{"formula": "ZnO (P63mc) with Nb on 1.39% of the Zn sites (5.9×10²⁰ cm⁻³)", "case": "periodic array of neutral dopants, at the undoped r2SCAN lattice, site symmetry m, no spin-orbit coupling", "xc": "LAK on r2SCAN geometries", "remark": "not checked against measurements; another form is close in energy, and other methods may prefer it", "mean energy of the third-lowest majority-spin Nb d conduction-band level relative to the VBM [eV]": 2.82, "bottom of the third-lowest majority-spin Nb d level in the conduction band (above the valence band edge) [eV]": 2.81, "top of the third-lowest majority-spin Nb d level in the conduction band (above the valence band edge) [eV]": 2.88, "occupation of the third-lowest majority-spin Nb d level in the CB [%]": 1, "share on Nb of the third-lowest majority-spin Nb d level in the conduction band [%]": 71}